DFT results

1. SnInTa4C2 (No. 187): r²SCAN electrons per atom (filled shells, Ta 5d) 4.0, band centre from the Fermi level (filled shells, Ta 5d) -3.57 eV, electrons per atom (filled shells, In 5s) 1.1, band centre from the Fermi level (filled shells, In 5s) -6.30 eV, electrons per atom (filled shells, In 5p) 2.2, band centre from the Fermi level (filled shells, In 5p) -3.66 eV